First-principles data

Within r2SCAN+rVV10, pseudomorphic Pd on Ag(110) is found to have a biaxial misfit strain (positive if stretched) (against its own fcc (110)) of 4.8 %.